HfRuIrAl in F-43m by r²SCAN + SOC (remark: The undoped crystal's own electrons and holes change the coefficient by 10 μV/K or more up to 10¹⁹ per cm³ at 300 K, up to 10¹⁹ at 600 K and up to 10²⁰ at 900 K, and the second set's often at heavier doping and lower temperature too. Those values, of which some even have their sign reversed, hang on the gap, and on giving electrons and holes the same relaxation time. HSE06 gives these bands a gap of 0.49 eV) => intrinsic carrier concentration n$_i$ at T = 300 K 3.9e+18 cm^-3, intrinsic carrier concentration n$_i$ at T = 600 K 2.2e+19 cm^-3, intrinsic carrier concentration n$_i$ at T = 900 K 5.5e+19 cm^-3
CuZn$_3$InS$_5$ in P1, no. 1 by r²SCAN + SOC (remark: The undoped crystal's own electrons and holes change the coefficient by 10 μV/K or more up to 10¹⁸ per cm³ at 900 K, and the second set's often at heavier doping and lower temperature too. Those values hang on the gap, and on giving electrons and holes the same relaxation time. r2SCAN usually makes a gap too narrow. HSE06 gives these bands a gap of 2.18 eV) => intrinsic carrier concentration n$_i$ at T = 900 K 2.1e+16 cm^-3
Cu2HgSnTe3S in Cm by r²SCAN + SOC (remark: The undoped crystal's own electrons and holes change the coefficient by 10 μV/K or more up to 10²⁰ per cm³ at 300 K, up to 10²⁰ at 600 K and up to 10²⁰ at 900 K, and the second set's often at heavier doping and lower temperature too. Those values, of which some even have their sign reversed, hang on the overlap, and on giving electrons and holes the same relaxation time. r2SCAN can close a real gap. HSE06 gives these bands a gap of 0.25 eV) => intrinsic carrier concentration n$_i$ at T = 300 K 2.4e+19 cm^-3, intrinsic carrier concentration n$_i$ at T = 600 K 3.8e+19 cm^-3, intrinsic carrier concentration n$_i$ at T = 900 K 6.2e+19 cm^-3
HgZnSe2 in P-4m2 by HSE06 + SOC => intrinsic carrier concentration n$_i$ at T = 600 K 3.4e+15 cm^-3, intrinsic carrier concentration n$_i$ at T = 900 K 1e+17 cm^-3
Ag$_2$InBSe$_4$ in I-4, no. 82 by HSE06 + SOC => intrinsic carrier concentration n$_i$ at T = 900 K 4.3e+15 cm^-3
ordered Cd$_{0.5}$Zn$_{0.5}$Se$_{0.5}$S$_{0.5}$ in P3m1, no. 156 by r²SCAN + SOC => intrinsic carrier concentration n$_i$ at T = 900 K 1.1e+15 cm^-3
Zr3N4 in Fd-3m by HSE06 + SOC => intrinsic carrier concentration n$_i$ at T = 900 K 7.6e+15 cm^-3
InGeS3 in C2/m by HSE06 + SOC => intrinsic carrier concentration n$_i$ at T = 900 K 2.5e+16 cm^-3
TaMnCoAl in F-43m by r²SCAN + SOC (remark: The undoped crystal's own electrons and holes change the coefficient by 10 μV/K or more up to 10¹⁹ per cm³ at 600 K and up to 10²⁰ at 900 K, and the second set's often at heavier doping and lower temperature too. Those values hang on the gap, and on giving electrons and holes the same relaxation time. HSE06 gives these bands a gap of 1.33 eV) => intrinsic carrier concentration n$_i$ at T = 300 K 1.9e+16 cm^-3, intrinsic carrier concentration n$_i$ at T = 600 K 5.5e+18 cm^-3, intrinsic carrier concentration n$_i$ at T = 900 K 5.7e+19 cm^-3
InSe2 in C2/m by r²SCAN + SOC (remark: The undoped crystal's own electrons and holes change the coefficient by 10 μV/K or more up to 10¹⁸ per cm³ at 600 K and up to 10¹⁹ at 900 K, and the second set's often at heavier doping and lower temperature too. Those values, of which some even have their sign reversed, hang on the gap, and on giving electrons and holes the same relaxation time. r2SCAN usually makes a gap too narrow. HSE06 gives these bands a gap of 0.87 eV) => intrinsic carrier concentration n$_i$ at T = 300 K 4.5e+14 cm^-3, intrinsic carrier concentration n$_i$ at T = 600 K 2.2e+17 cm^-3, intrinsic carrier concentration n$_i$ at T = 900 K 2.8e+18 cm^-3
Cu$_3$VTe$_3$Se in R3m, no. 160 by HSE06 + SOC => intrinsic carrier concentration n$_i$ at T = 600 K 4.7e+15 cm^-3, intrinsic carrier concentration n$_i$ at T = 900 K 3.1e+17 cm^-3
Cs$_5$Nb$_2$S$_4$Cl$_9$ in Immm, no. 71 by r²SCAN + SOC => intrinsic carrier concentration n$_i$ at T = 900 K 6e+15 cm^-3
InAl$_2$As$_3$ in Cc, no. 9 by r²SCAN + SOC => intrinsic carrier concentration n$_i$ at T = 900 K 1.9e+15 cm^-3
chalcopyrite AgInSe$_2$ by r²SCAN + SOC (remark: The undoped crystal's own electrons and holes change the coefficient by 10 μV/K or more up to 10¹⁸ per cm³ at 600 K and up to 10¹⁹ at 900 K, and the second set's often at heavier doping and lower temperature too. Those values, of which some even have their sign reversed, hang on the gap, and on giving electrons and holes the same relaxation time. r2SCAN usually makes a gap too narrow. HSE06 gives these bands a gap of 0.90 eV) => intrinsic carrier concentration n$_i$ at T = 300 K 1.8e+15 cm^-3, intrinsic carrier concentration n$_i$ at T = 600 K 2.5e+17 cm^-3, intrinsic carrier concentration n$_i$ at T = 900 K 1.9e+18 cm^-3
wurtzite BAs by HSE06 + SOC => intrinsic carrier concentration n$_i$ at T = 900 K 1.4e+15 cm^-3
SrSi$_7$P$_{10}$ in P1, no. 1 by r²SCAN + SOC (remark: The undoped crystal's own electrons and holes change the coefficient by 10 μV/K or more up to 10¹⁹ per cm³ at 900 K, and the second set's often at heavier doping and lower temperature too. Those values hang on the gap, and on giving electrons and holes the same relaxation time. r2SCAN usually makes a gap too narrow. HSE06 gives these bands a gap of 1.36 eV) => intrinsic carrier concentration n$_i$ at T = 600 K 6.8e+15 cm^-3, intrinsic carrier concentration n$_i$ at T = 900 K 3.7e+17 cm^-3
ordered Sr$_{0.8}$Ca$_{0.2}$Te in I4/mmm, no. 139 by r²SCAN + SOC => intrinsic carrier concentration n$_i$ at T = 900 K 9.8e+14 cm^-3
ordered W$_{0.875}$Mo$_{0.125}$Se$_2$ in P-6m2, no. 187 by r²SCAN + SOC (remark: The undoped crystal's own electrons and holes change the coefficient by 10 μV/K or more up to 10¹⁸ per cm³ at 900 K, and the second set's often at heavier doping and lower temperature too. Those values hang on the gap, and on giving electrons and holes the same relaxation time. r2SCAN usually makes a gap too narrow. HSE06 gives these bands a gap of 1.40 eV) => intrinsic carrier concentration n$_i$ at T = 600 K 4.2e+15 cm^-3, intrinsic carrier concentration n$_i$ at T = 900 K 2.6e+17 cm^-3
Cs$_2$Te$_5$ in Cmcm, no. 63 by HSE06 + SOC => intrinsic carrier concentration n$_i$ at T = 600 K 1.6e+16 cm^-3, intrinsic carrier concentration n$_i$ at T = 900 K 5e+17 cm^-3
sulvanite-type Cu$_3$VSe$_4$ by HSE06 + SOC => intrinsic carrier concentration n$_i$ at T = 900 K 1.2e+16 cm^-3
LaYCrN$_4$ in P2$_1$/m, no. 11 by r²SCAN + SOC => intrinsic carrier concentration n$_i$ at T = 900 K 1.4e+16 cm^-3
Ag$_2$BiO$_3$ in Pnn2, no. 34 by r²SCAN + SOC (remark: The undoped crystal's own electrons and holes change the coefficient by 10 μV/K or more up to 10¹⁹ per cm³ at 900 K, and the second set's often at heavier doping and lower temperature too. Those values hang on the gap, and on giving electrons and holes the same relaxation time. r2SCAN usually makes a gap too narrow. HSE06 gives these bands a gap of 1.50 eV) => intrinsic carrier concentration n$_i$ at T = 600 K 4e+16 cm^-3, intrinsic carrier concentration n$_i$ at T = 900 K 1.7e+18 cm^-3
ordered SnSe$_{0.2}$S$_{0.8}$ in C2/m, no. 12 by r²SCAN + SOC (remark: The undoped crystal's own electrons and holes change the coefficient by 10 μV/K or more up to 10¹⁹ per cm³ at 300 K, up to 10²⁰ at 600 K and up to 10²⁰ at 900 K, and the second set's often at heavier doping and lower temperature too. Those values, of which some even have their sign reversed, hang on the gap, and on giving electrons and holes the same relaxation time. r2SCAN usually makes a gap too narrow. HSE06 gives these bands a gap of 0.13 eV) => intrinsic carrier concentration n$_i$ at T = 300 K 1.3e+18 cm^-3, intrinsic carrier concentration n$_i$ at T = 600 K 1.4e+19 cm^-3, intrinsic carrier concentration n$_i$ at T = 900 K 4.2e+19 cm^-3
BaAgSb in P6$_3$/mmc, no. 194 by HSE06 + SOC => intrinsic carrier concentration n$_i$ at T = 300 K 8.6e+15 cm^-3, intrinsic carrier concentration n$_i$ at T = 600 K 6.8e+17 cm^-3, intrinsic carrier concentration n$_i$ at T = 900 K 4.2e+18 cm^-3